DFT results

At the DFT-r2SCAN level, substitutional Ir on the Ta site in amorphous Ta50N32O18 (mean value over the sites sampled) (remark: not checked against measurements; a learned potential made the glass; only 1 site gave a value; sites were chosen for an easy hop of the host's atom) shows an activation energy of the vacancy hop relative to Ta's own (barrier difference less binding) of 0.04 eV.
According to RPBE on r2SCAN geometries, substitutional Au on the Ta site in amorphous Ir45Ta55 (mean value over the sites sampled) (remark: the same calculation in r2SCAN missed its lab check; a learned potential made the glass; only 1 site gave a value; sites were chosen for an easy hop of the host's atom) has an activation energy of the vacancy hop relative to Ta's own (barrier difference less binding) of -0.64 eV.